When gaseous GeCl3(OPh) (name: trichloro(phenoxy)germane) is calculated with B2GP-PLYP-D3(BJ)//ωB97X-D3(BJ) (remark: not checked against measurements), the first vertical ionization energy is 9.06 eV, the IE_ad is 8.44 eV, the vertical electron affinity EA_v is 0.33 eV, the EA_adiab is 1.74 eV and the vertical detachment energy of the anion is 3.40 eV.
We ran ωB97M-V//ωB97X-D3(BJ) on gaseous MoOCl3 (name: trichlorooxomolybdenum) (remark: not checked against measurements) and found that its first vertical ionization energy is 9.19 eV, its IE_ad is 8.84 eV, its vertical electron affinity EA_v is 2.68 eV, its EA_adiab is 3.24 eV and its vertical detachment energy of the anion is 3.65 eV.
When gaseous CF3SH (name: trifluoromethanethiol) is calculated with PBE0-D3(BJ)//ωB97X-D3(BJ), the first vertical ionization energy is 10.83 eV and the IE_ad is 10.50 eV.
We ran ωB97M-V//ωB97X-D3(BJ) on gaseous MoCl3I (name: trichloroiodomolybdenum) (remark: not checked against measurements; unsure, as CCSD(T) disagrees) and found that its first vertical ionization energy is 8.79 eV.
When gaseous SiF3 (name: silicon trifluoride) is calculated with CCSD(T)//ωB97X-D3(BJ) (remark: not checked against measurements), the first vertical ionization energy is 10.67 eV, the vertical electron affinity EA_v is 1.64 eV and the vertical detachment energy of the anion is 3.21 eV.
We ran ωB97M-V//ωB97X-D3(BJ) on gaseous TiF4 (name: titanium tetrafluoride) and found that its first vertical ionization energy is 15.35 eV.
We ran B2GP-PLYP-D3(BJ)//ωB97X-D3(BJ) on gaseous Ge(CF3) (name: (trifluoromethyl)germanium) (remark: not checked against measurements) and found that its first vertical ionization energy is 8.29 eV, its adiabatic IE with rearrangement upon ionization is 7.23 eV, its vertical electron affinity EA_v is 1.59 eV, its EA_adiab is 1.72 eV and its vertical detachment energy of the anion is 1.81 eV.
We ran CCSD(T)//ωB97X-D3(BJ) on gaseous CuH (name: copper monohydride) (remark: not checked against measurements) and found that its first vertical ionization energy is 9.49 eV, its IE_ad is 9.48 eV, its vertical electron affinity EA_v is 0.40 eV, its EA_adiab is 0.40 eV and its vertical detachment energy of the anion is 0.46 eV.
We ran B2GP-PLYP-D3(BJ)//ωB97X-D3(BJ) on gaseous RuHCl2 (name: dichlorohydridoruthenium) (remark: not checked against measurements) and found that its first vertical ionization energy is 9.91 eV, its IE_ad is 9.54 eV, its vertical electron affinity EA_v is 2.37 eV, its EA_adiab is 2.53 eV and its vertical detachment energy of the anion is 2.71 eV.
We ran ωB97M-V//ωB97X-D3(BJ) on gaseous InMe(hfac) (name: (hexafluoroacetylacetonato)(methyl)indium) (remark: not checked against measurements) and found that its first vertical ionization energy is 7.87 eV, its IE_ad is 6.66 eV, its vertical electron affinity EA_v is 1.67 eV, its EA_adiab is 2.34 eV and its vertical detachment energy of the anion is 2.91 eV.
We ran CCSD(T)//ωB97X-D3(BJ) on gaseous BF2I (name: difluoroiodoborane) and found that its first vertical ionization energy is 10.42 eV and its IE_ad is 10.17 eV.
When gaseous InH2(hmds) (name: (bis(trimethylsilyl)amido)dihydridoindium) is calculated with r2SCAN-D4//ωB97X-D3(BJ) (remark: not checked against measurements), the first vertical ionization energy is 7.84 eV, the IE_ad is 7.42 eV, the EA_adiab is 0.97 eV and the vertical detachment energy of the anion is 1.91 eV.